Calculated properties

r2SCAN meta-GGA gives a near-interface O vacancy in a-Al2O3/β-Ga2O3(-201) (β-Ga2O3, 3.3 Å from interface 1) (remark: one site in one model; a metastable level in HSE06; the same calculation in HSE06 missed its lab check) a (+2/+1) charge transition level above the VBM of β-Ga2O3 of 2.27 eV and a (+1/0) charge transition level above the VBM of β-Ga2O3 of 1.99 eV.